DFT results

compound & functional & remark & migration barrier of the Ag interstitial or interstitialcy (along [001]) [eV] & migration barrier of the Ag interstitial or interstitialcy (along [1-30]) [eV] \\
\hline
silver grain-boundary diffusion along the CSL Σ5 (310)[001] symmetric tilt boundary in face-centred cubic copper & RPBE & the same calculation in r2SCAN missed its lab check; may depend on the cell's width & 1.11 & 1.17 \\